We ran r²SCAN+rVV10 on a disordered solid solution of Ru$_{0.133}$Pb$_{0.867}$Te in Fm-3m and found that its mean nearest neighbour distances (Pb–Te) is 3.25 Å and its mean nearest neighbour distances (Ru–Te) is 2.82 Å.
We ran HSE06 hybrid DFT on a Ti interstitial in 4H-SiC and found that its emission width at 300 K (hole capture at charge +1) is 0.42 eV.
We ran HSE06 hybrid DFT on a Li interstitial adjacent to substitutional Ca on the Hf site in monoclinic HfO$_2$ in P2$_1$/c (remark: the host may rearrange around Ca_Hf–Li_i(+1)) and found that its net spin moment (charge +1) is 0 μB.
When the (01-15) surface of CoAuS2 in R-3m (ending in half a plane of Au over S) is calculated with r2SCAN meta-GGA, the surface energy is 0.91 J/m2.
When B19 MoIr (001) in Pmma (outermost layer Ir, subsurface Mo) is calculated with r2SCAN meta-GGA, the outer atoms move out from slab middle (Ir) is -0.07 Å.
When CaCrNiAs$_2$ in I-4m2 is calculated with r2SCAN meta-GGA, the net moment is 0.40 μB/atom.
When C$_{14}$H$_{28}$CoN$_2$O$_{12}$ (101) in P-1 (outermost layer H$_2$N (out of H$_5$NO$_2$), subsurface 2 C (out of C$_2$O), 2 C (out of C$_2$H), 2 H (out of 3 H) and C, from the bulk band edges) is calculated with r²SCAN+U+rVV10, the ionization energy is 5.83 eV.
When the In vacancy in InAlN$_2$ in Pna2$_1$ (in equilibrium with the phases into which the crystal would decompose) is calculated with r²SCAN with HSE06 band edges, the formation energy with Fermi level at valence band top (charge +3) is 3.69 eV, the formation energy with Fermi level at valence band top (charge +2) is 4.80 eV, the formation energy with Fermi level at valence band top (charge 0) is 6.09 eV, the formation energy with Fermi level at valence band top (charge -1) is 7.79 eV, the formation energy with Fermi level at valence band top (charge -2) is 9.82 eV and the formation energy with Fermi level at valence band top (charge -3) is 12.29 eV.
When KF·2H$_2$O (100) in Pmc2$_1$ (outermost layer F$_{0.5}$H$_2$O (out of FH$_2$O), subsurface H, from the bulk band edges) is calculated with r²SCAN+rVV10, the ionization energy is 7.01 eV.
When Ni$_2$MnGa (111) in Fm-3m (outermost layer a half layer of Ni, subsurface Mn) is calculated with r2SCAN meta-GGA, the work function is 4.19 eV.
We ran r2SCAN meta-GGA on sillenite-type Bi$_{12}$SiO$_{20}$ (100) (outermost layer 2 O, subsurface 4 Bi, from the bulk band edges) and found that its ionization energy is 5.55 eV.
We ran r²SCAN+rVV10 with HSE06 band edges on the In vacancy in AgZnInTe$_3$ in Cm (remark: further charges may be stable) and found that its transition level above valence band (0/-1) is 0.03 eV, its transition level below conduction band (0/-1) is 0.99 eV, its transition level above valence band (-2/-3) is 0.73 eV and its transition level below conduction band (-2/-3) is 0.29 eV.